W36Si54N10 in the amorphous state, melt-quench model by LDA on PBEsol geometries (remark: a learned potential made the glass) -> N(EF) 0.39 states/(eV atom)
the gas-phase dissociative ionization e⁻ + SeOCl2 → SeCl2 + O⁺ + 2 e⁻ by PBE0-D3(BJ)//ωB97X-D3(BJ) (remark: not checked against measurements) -> thermodynamic threshold (T = 0 K) 17.48 eV
the gas-phase ion-pair formation e⁻ + MoCl(CO)5 → MoCl(CO)4⁻ + CO⁺ + e⁻ by ωB97M-V//ωB97X-D3(BJ) (remark: not checked against measurements; far from the other functionals) -> thermodynamic threshold (T = 0 K) 12.04 eV
Ti(C6H6)(NH3)* dissociation into Ti(NH3)* and C6H6* on the N/Ti-terminated TiN(100) surface by r2SCAN+rVV10//rev-vdW-DF2 (remark: the same calculation in rev-vdW-DF2 missed its lab check; the top lies below the separated reactants or products) -> activation barrier relative to the adsorbed reactant 1.70 eV
gas-phase dissociative electron attachment e⁻ + Ru(allyl)Cl(CO)2 → RuCl(CO)2 + allyl⁻ by r2SCAN-D4//ωB97X-D3(BJ) (remark: not checked against measurements) -> thermodynamic threshold (T = 0 K) 1.78 eV
amorphous SiO2 with a surface OH density of 4.1 nm⁻², band of the antisymmetric C-H stretch of CH3 bonded to N (the 2nd highest in wavenumber of 3 such; one mode per cell) at the reacting site after the step O-H* + O-Hf(C5H5)(NMe2)2* → (O)2Hf(C5H5)(NMe2)* + HNMe2 (earlier: HfCp(NMe2)3 binds at O-H and loses NMe2 as HNMe2), 1.5 nm² per periodic cell by rev-vdW-DF2 (remark: one small patch, and a learned potential made the glass; the product may have lower forms) -> avg. bond length (stretching bonds) 1.104 Å
platinum (110) surface, bare before adsorption, with 9.2 × 10¹⁴ Cl atoms/cm² adsorbed, removal of one surface atom as PtCl4(g), 0.87 nm² slab cell by RPBE//r2SCAN+rVV10 (remark: not checked against measurements; an upper bound) -> removal energy at the easiest site found, with any ligands taken from the surface 1.46 eV
the first transition state in the aqueous cleavage of the Si-H bond of Si(GeH3)(SiH3)(OH)-H (a cluster model of SiGe) by HF2⁻, 3 further explicit waters, etchant at 1 mol/L, associative path; at this point: Si-F forms by B3LYP-D4/C-PCM -> distance between the central Si and the leaving H 1.486 Å, magnitude of the imaginary vibrational frequency 102 cm-1, length of the forming Si–F bond 2.127 Å, ∠(incoming group···central atom–leaving group) 81 deg
In-Zn-O in the amorphous phase (In:Zn at. ratio 1:1), In atom (with a share of the trapped electrons; neighbours O at 2.10, 2.20, 2.27 and 2.43 Å; nearest metal Zn at 2.65 Å; 2.84 Å from the defect) at interstitial H (charge -1; as a hydroxyl; nearest metals Zn at 2.3 Å, In at 2.5 Å, In at 2.6 Å, In at 2.8 Å and In at 2.8 Å) by HSE06 ΔSCF on r2SCAN geometries (remark: not checked against measurements; a learned potential made the glass; metals trap two of the electrons, and in HSE06 such forms are almost never as stable as charge +1; includes a lasting rearrangement of the glass; without the cell's charged background, about 0.2 eV higher per unit of positive charge) -> ΔEB(In 3d) with respect to the pristine-film In average -0.33 eV
the gas-phase reaction Ir(EtCp)(cod) → Ir(EtCp) + cod, cod: 1,5-cyclooctadiene by ωB97M-V//PBE0-D3(BJ) (remark: not checked against measurements) -> reaction enthalpy at 298 K 489.3 kJ/mol
gas-phase reaction Pt(acac)2 → Pt(acac) + acac, acac: acetylacetonate by a collision-limit estimate on CCSD(T)//PBE0-D3(BJ) with Lindemann falloff (remark: not checked against measurements) -> upper bound on the rate constant as log10(k/s⁻¹), 300 °C, 100 Pa N2 -20.3
Ti(CH2)(CH3)Cp2 adsorbed on Al-terminated Al3Ti(110) by RPBE//rev-vdW-DF2 (remark: the same calculation in rev-vdW-DF2 missed its lab check) -> energy of formation from Ti(s), CH4(g) and H2(g) 13.95 eV